DFT results

CdHgZn2Te2Se2 [No. 3] | Stillinger-Weber (force field) | VRH shear modulus G 24.77 GPa | Hill-averaged Young's modulus 65.14 GPa | ω_max(Γ) of the simulation cell 295.1 cm-1 | E_mix (ref. CdHgZn2Se4 and CdHgZn2Te4, both P-42m) 12.82 meV per atom | polycrystalline Poisson's ratio ν (Hill average) 0.315 | polycrystalline longitudinal elastic wave velocity vl 3.803 km/s
InGa2P2As [No. 119] | GFN1-xTB (tight binding) | VRH shear modulus G 33.16 GPa | Hill-averaged Young's modulus 85.86 GPa | elastic stiffness c11 119.1 GPa | elastic stiffness c12 34.35 GPa | elastic stiffness c13 55.14 GPa | elastic stiffness c33 99.26 GPa
Ta6NiPt [Pm-3] | HSE06 | VRH shear modulus G 110.0 GPa | Hill-averaged Young's modulus 284.6 GPa | ω_max(Γ) of the simulation cell 278.9 cm-1 | E_mix (ref. Ta3Pt and Ta3Ni, both Pm-3n) -3.425 meV per atom | polycrystalline Poisson's ratio ν (Hill average) 0.294 | polycrystalline longitudinal elastic wave velocity vl 4.762 km/s
Sr3AlO [Pm-3m] | SevenNet-l3i5 (machine-learned potential) | VRH shear modulus G 21.17 GPa | Hill-averaged Young's modulus 53.69 GPa | elastic stiffness c11 67.09 GPa | elastic stiffness c12 24.37 GPa | elastic stiffness c44 21.04 GPa | polycrystalline Poisson's ratio ν (Hill average) 0.268